Computed values

Pd4FePt3 (I4/mmm) was studied in DFT-r2SCAN, where its magnetic moment equals 0.7 μB per atom.

RbNiI3 (P63/mmc) was studied in DFT-r2SCAN, where its magnetic moment equals 0.4 μB per atom.

Within DFT (LDA), TiYAl2O6 (P-3m1) is found to have a magnetic moment of 0.1 μB per atom.

Within DFT-HSE06, CdI2-type manganous iodide (under 4 GPa pressure) (remark: not the ground state) is found to have a magnetic moment of 1.7 μB per atom.

When unstrained Fe3O4 (magnetite, Fd-3m) is measured, the saturation moment per atom is 0.57 μB (approximate value). Within DFT-PBE, cubic triiron tetraoxide ((001) biaxial strain, ε = +2.4%) (remark: not the ground state) is found to have a magnetic moment of 1.9 μB per atom.

Within DFT-r2SCAN, tetragonal PbVO3 ((110) biaxial strain, ε = +0.8%) is found to have a magnetic moment of 0.2 μB per atom.

mikasaite (Fe2S3O12) ((0001) biaxial strain, ε = -1%) was studied in DFT-PBEsol, where its magnetic moment equals 0.6 μB per atom.

Within DFT-PBEsol, ReNi2Si (Fm-3m) (remark: doubtful) is found to have a magnetic moment of 0.1 μB per atom.

VO2 (I4/mmm) (+1% biaxial strain in the (100) plane, other dimensions held) was studied in DFT-r2SCAN, where its magnetic moment equals 0.3 μB per atom.

AgCuMn2As2 (Pm) was studied in DFT (LDA), where its magnetic moment equals 0.0 μB per atom.

Within DFT-PBE, Fe2Sb (P4/nmm) is found to have a magnetic moment of 1.6 μB per atom.

MgCu3O4 (P-43m) (under 8 GPa pressure) was studied in DFT-PBE, where its magnetic moment equals 0.3 μB per atom.

Within DFT-PBEsol, cadmium iron oxide (I41/amd) ((001) biaxial strain, ε = +1%) is found to have a magnetic moment of 0.0 μB per atom.

Ag2CoCrF7 (Imma) was studied in PBE+U, where its magnetic moment equals 0.5 μB per atom.

Mn2SbPb (P-6m2) ((0001) biaxial strain, ε = -1%) was studied in DFT-PBEsol, where its magnetic moment equals 1.6 μB per atom.

L12 Fe3Pd was studied in DFT-PBE, where its magnetic moment equals 2.1 μB per atom.